Calculated properties

| crystal | space group | system | functional | density of states within about 0.2 eV of the Fermi energy [states/eV per atom] |
|---|---|---|---|---|
| Sc2ZrNiAu2Al3 | - | (010) film, about 12 Å thick ({10-10} on the underlying hexagonal axes), with Ag for the outermost Au | DFT-PBEsol | 0.779 |
| PdPtGe | I-4m2 | (100) surface, 9.9 Å film | DFT-PBEsol | 0.448 |